formula & case & theory & remark & segregation energy from the film's middle (negative if favorable) [eV per Al] \\
\hline
a free-standing (111) film of 6 cation layers cut from polar orthorhombic (Pca21) ZrO2 & polar axis c, 1×2 cell, with 2 × (OH⁻ added on the positive face and H⁺ added on the negative face), doped with 2 Al for Zr and 1 O vacancy per 92 Å² cell, dopants in the outermost cation layer at the polarization's positive face & PBEsol on r2SCAN+rVV10 geometries & the same calculation in r2SCAN+rVV10 missed its lab check; includes a lasting rearrangement of the host & -1.224 \\
a free-standing (001) film of 6 cation layers cut from antipolar orthorhombic (Pbca) HfO2 & indexed on a 10.0 × 5.2 × 5.0 Å cell, bare, doped with 2 Al for Hf and 1 O vacancy per 52 Å² cell, dopants in the second cation layer & r2SCAN on r2SCAN+rVV10 geometries & the same calculation in r2SCAN+rVV10 missed its lab check; includes a move of the O vacancy to the surface; the doped film is only metastable with the dopants in the middle & -0.982 \\